First-principles data

- solid Zn(C8H16NS2)2 (C8H16NS2 has SMILES CCCN(C(=S)[S-])C(C)CC), molecular crystal, space group P21/c, 4 formula units per primitive cell, an ordered model of a disordered crystal: r2SCAN-D4//rev-vdW-DF2 (remark: the same calculation in rev-vdW-DF2 missed its lab check on differences between like compounds) static sublimation energy (no vibrations) 156.6 kJ/mol, sublimation enthalpy at 298 K 153.0 kJ/mol, D4 dispersion part of the static sublimation energy 99.4 kJ/mol
- sublimation Rh2(C5HF6N2)4(MeCN)2(s) → Rh2(C5HF6N2)4(MeCN)2(g) (C5HF6N2 has SMILES FC(F)(F)c1cc(C(F)(F)F)[n-]n1), molecular crystal, space group P-1, 1 formula unit per primitive cell: rev-vdW-DF2 (remark: this method missed its lab check on differences between like compounds; this functional's sublimation energies depend on the pseudopotentials) static sublimation energy (no vibrations) 160.8 kJ/mol, sublimation enthalpy at 298 K (estimated as the static energy minus 2RT) 155.8 kJ/mol, energy to separate the crystal into unrelaxed molecules 168.8 kJ/mol, energy change of a free molecule on relaxing from its shape in the crystal -8.0 kJ/mol
- sublimation of 1/2 Nb2I10(s) to NbI5(g), molecular crystal, space group P-1, 1 formula unit per primitive cell: r2SCAN+rVV10//rev-vdW-DF2 (remark: the same calculation in rev-vdW-DF2 missed its lab check on differences between like compounds) static sublimation energy (no vibrations) 129.2 kJ/mol, sublimation enthalpy at 298 K 124.4 kJ/mol
- solid In2(C4H10N2O2)(Me)4 (C4H10N2O2 has SMILES CN([O-])CCN(C)[O-]), molecular crystal, space group Pbcn, 4 formula units per primitive cell, hypothetical packing copied from the Ga analogue: r2SCAN-D4//rev-vdW-DF2 (remark: the same calculation in rev-vdW-DF2 missed its lab check on differences between like compounds; the real compound may be bridged, and far less volatile) static sublimation energy (no vibrations) 102.9 kJ/mol, sublimation enthalpy at 298 K (estimated as the static energy minus 2RT) 97.9 kJ/mol, D4 dispersion part of the static sublimation energy 58.7 kJ/mol
- solid Ga(C5H10NOS)3 (C5H10NOS has SMILES CCN(CC)C(=O)[S-]), molecular crystal, space group P-1, 2 formula units per primitive cell, hypothetical packing copied from the In analogue: r2SCAN+rVV10//rev-vdW-DF2 (remark: the same calculation in rev-vdW-DF2 missed its lab check on differences between like compounds) static sublimation energy (no vibrations) 178.2 kJ/mol, sublimation enthalpy at 298 K (estimated as the static energy minus 2RT) 173.3 kJ/mol
- sublimation Ti2(C4H11N)4(NtBu)2Cl4(s) → Ti2(C4H11N)4(NtBu)2Cl4(g) (C4H11N has SMILES CC(C)(C)N), molecular crystal, space group P21/c, 2 formula units per primitive cell: rev-vdW-DF2 (remark: this method missed its lab check on differences between like compounds; this functional's sublimation energies depend on the pseudopotentials) static sublimation energy (no vibrations) 216.4 kJ/mol, sublimation enthalpy at 298 K (estimated as the static energy minus 2RT) 211.5 kJ/mol, energy to separate the crystal into unrelaxed molecules 228.9 kJ/mol, energy change of a free molecule on relaxing from its shape in the crystal -12.5 kJ/mol
- the sublimation 1/2 Ga2(mmp)2(Me)4(s) → GaC7H17O2(g), molecular crystal, space group P21/c, 2 formula units per primitive cell, hypothetical packing copied from the In analogue: r2SCAN+rVV10//rev-vdW-DF2 (remark: the same calculation in rev-vdW-DF2 missed its lab check on differences between like compounds) static sublimation energy (no vibrations) 136.7 kJ/mol, sublimation enthalpy at 298 K 130.4 kJ/mol
- solid Zn(tmeda)(C8H4F3O2S)2 (C8H4F3O2S has SMILES O=C(C=C([O-])C(F)(F)F)c1cccs1), molecular crystal, space group P21/c, 4 formula units per primitive cell: r2SCAN-D4//rev-vdW-DF2 (remark: the same calculation in rev-vdW-DF2 missed its lab check on differences between like compounds) static sublimation energy (no vibrations) 147.9 kJ/mol, sublimation enthalpy at 298 K 142.5 kJ/mol, D4 dispersion part of the static sublimation energy 89.1 kJ/mol
- sublimation Cd2(S2CNEt2)4(s) → Cd2(S2CNEt2)4(g), molecular crystal, space group P21/c, 2 formula units per primitive cell: r2SCAN+rVV10//rev-vdW-DF2 (remark: the same calculation in rev-vdW-DF2 missed its lab check on differences between like compounds) static sublimation energy (no vibrations) 257.0 kJ/mol, sublimation enthalpy at 298 K 253.4 kJ/mol
- sublimation 1/2 Zn2(C8H18NO)2(Et)2(s) → ZnC10H23NO(g) (C8H18NO has SMILES CC(CC(C)(C)[O-])N(C)C), molecular crystal, space group P-1, 1 formula unit per primitive cell: r2SCAN+rVV10//rev-vdW-DF2 (remark: the same calculation in rev-vdW-DF2 missed its lab check on differences between like compounds) static sublimation energy (no vibrations) 166.4 kJ/mol, sublimation enthalpy at 298 K 162.6 kJ/mol
- solid Hf(C14H20NSi2)(NMe2) (C14H20NSi2 has SMILES C[Si](C)([N-][Si](C)(C)[c-]1cccc1)[c-]1cccc1), molecular crystal, space group P21/c, 4 formula units per primitive cell, hypothetical packing copied from the Zr analogue: PBE0-D4//rev-vdW-DF2 (remark: the same calculation in rev-vdW-DF2 missed its lab check on differences between like compounds) static sublimation energy (no vibrations) 102.7 kJ/mol, sublimation enthalpy at 298 K (estimated as the static energy minus 2RT) 97.7 kJ/mol, D4 dispersion part of the static sublimation energy 114.6 kJ/mol
- sublimation Zr2(NMe2)6I2(s) → Zr2(NMe2)6I2(g), molecular crystal, space group P-1, 2 formula units per primitive cell: rev-vdW-DF2 (remark: this method missed its lab check on differences between like compounds; this functional's sublimation energies depend on the pseudopotentials) static sublimation energy (no vibrations) 160.5 kJ/mol, sublimation enthalpy at 298 K (estimated as the static energy minus 2RT) 155.6 kJ/mol, energy to separate the crystal into unrelaxed molecules 175.6 kJ/mol, energy change of a free molecule on relaxing from its shape in the crystal -15.1 kJ/mol
- the sublimation 1/2 Rh2(C11H19N2)4(s) → RhC22H38N4(g) (C11H19N2 has SMILES CC(C)(C)c1cc(C(C)(C)C)[n-]n1), molecular crystal, space group C2/c, 2 formula units per primitive cell: r2SCAN+rVV10//rev-vdW-DF2 (remark: the same calculation in rev-vdW-DF2 missed its lab check on differences between like compounds) static sublimation energy (no vibrations) 334.1 kJ/mol, sublimation enthalpy at 298 K 328.5 kJ/mol
- solid Hf(C5Me5)(BH4)3, molecular crystal, space group P-1, 2 formula units per primitive cell, hypothetical packing copied from the Zr analogue: PBE0-D4//rev-vdW-DF2 (remark: the same calculation in rev-vdW-DF2 missed its lab check on differences between like compounds) static sublimation energy (no vibrations) 88.9 kJ/mol, sublimation enthalpy at 298 K (estimated as the static energy minus 2RT) 83.9 kJ/mol, D4 dispersion part of the static sublimation energy 91.0 kJ/mol
- solid Ga(C7H9N)Cl3 (C7H9N has SMILES Cc1cncc(C)c1), molecular crystal, space group P-1, 2 formula units per primitive cell: PBE0-D4//rev-vdW-DF2 (remark: the same calculation in rev-vdW-DF2 missed its lab check on differences between like compounds) static sublimation energy (no vibrations) 123.9 kJ/mol, sublimation enthalpy at 298 K 117.0 kJ/mol, D4 dispersion part of the static sublimation energy 101.7 kJ/mol
- sublimation Ga2(C8H14BO)2(tBu)4(s) → Ga2(C8H14BO)2(tBu)4(g) (C8H14BO has SMILES [O-]B1C2CCCC1CCC2), molecular crystal, space group P1, 1 formula unit per primitive cell: rev-vdW-DF2 (remark: this method missed its lab check on differences between like compounds; this functional's sublimation energies depend on the pseudopotentials) static sublimation energy (no vibrations) 186.0 kJ/mol, sublimation enthalpy at 298 K (estimated as the static energy minus 2RT) 181.0 kJ/mol, energy to separate the crystal into unrelaxed molecules 192.4 kJ/mol, energy change of a free molecule on relaxing from its shape in the crystal -6.5 kJ/mol
- sublimation 1/2 Ti2(C3H9NSi)2(C5H4Me)2Cl2(s) → TiC9ClH16NSi(g) (C3H9NSi has SMILES C[Si](C)(C)[N-2]), molecular crystal, space group P-421c, 4 formula units per primitive cell: rev-vdW-DF2 (remark: this method missed its lab check on differences between like compounds; this functional's sublimation energies depend on the pseudopotentials) static sublimation energy (no vibrations) 271.0 kJ/mol, sublimation enthalpy at 298 K (estimated as the static energy minus 2RT) 266.0 kJ/mol
- sublimation of 1/2 Mo2Cl10(s) to MoCl5(g), molecular crystal, space group P-1, 1 formula unit per primitive cell: rev-vdW-DF2 (remark: this method missed its lab check on differences between like compounds; the crystal has an imaginary mode; the crystal's electronic state is unsure; this functional's sublimation energies depend on the pseudopotentials) static sublimation energy (no vibrations) 101.5 kJ/mol, sublimation enthalpy at 298 K 96.8 kJ/mol
- sublimation 1/2 In2(OtBu)6(s) → InC12H27O3(g), molecular crystal, space group P-1, 1 formula unit per primitive cell, an ordered model of a disordered crystal: PBE0-D4//rev-vdW-DF2 (remark: the same calculation in rev-vdW-DF2 missed its lab check on differences between like compounds) static sublimation energy (no vibrations) 175.9 kJ/mol, sublimation enthalpy at 298 K 171.1 kJ/mol
- the sublimation 1/2 Zr2(thd)2(OiPr)6(s) → ZrC20H40O5(g), molecular crystal, space group P-1, 1 formula unit per primitive cell, an ordered model of a disordered crystal: r2SCAN-D4//rev-vdW-DF2 (remark: the same calculation in rev-vdW-DF2 missed its lab check on differences between like compounds) static sublimation energy (no vibrations) 180.0 kJ/mol, sublimation enthalpy at 298 K 175.8 kJ/mol
- Au(PF3)Cl as a crystalline solid, molecular crystal, space group Pnma, 4 formula units per primitive cell: PBE0-D4//rev-vdW-DF2 (remark: the same calculation in rev-vdW-DF2 missed its lab check on differences between like compounds) static sublimation energy (no vibrations) 89.7 kJ/mol, sublimation enthalpy at 298 K 84.9 kJ/mol, D4 dispersion part of the static sublimation energy 71.4 kJ/mol
- the sublimation Al2(C7H17N2)2H4(s) → Al2(C7H17N2)2H4(g) (C7H17N2 has SMILES CN(C)CC(C)(C)C[NH-]), molecular crystal, space group P21/c, 2 formula units per primitive cell, hypothetical packing copied from the Ga analogue: r2SCAN+rVV10//rev-vdW-DF2 (remark: the same calculation in rev-vdW-DF2 missed its lab check on differences between like compounds) static sublimation energy (no vibrations) 96.4 kJ/mol, sublimation enthalpy at 298 K (estimated as the static energy minus 2RT) 91.5 kJ/mol
- solid C6H16F4N2Si (SMILES C[N+]1(C)CC[N+](C)(C)[Si-2]1(F)(F)(F)F), molecular crystal, space group P21, 2 formula units per primitive cell: rev-vdW-DF2 (remark: this method missed its lab check on differences between like compounds; this functional's sublimation energies depend on the pseudopotentials) static sublimation energy (no vibrations) 129.1 kJ/mol, sublimation enthalpy at 298 K 122.5 kJ/mol, energy to separate the crystal into unrelaxed molecules 142.3 kJ/mol, energy change of a free molecule on relaxing from its shape in the crystal -13.2 kJ/mol
- solid Ga(C10H18NO2)2Cl (C10H18NO2 has SMILES CCOCCCN=C(C)C=C(C)[O-]), molecular crystal, space group P21/c, 4 formula units per primitive cell: PBE0-D4//rev-vdW-DF2 (remark: the same calculation in rev-vdW-DF2 missed its lab check on differences between like compounds) static sublimation energy (no vibrations) 157.4 kJ/mol, sublimation enthalpy at 298 K (estimated as the static energy minus 2RT) 152.4 kJ/mol, D4 dispersion part of the static sublimation energy 169.3 kJ/mol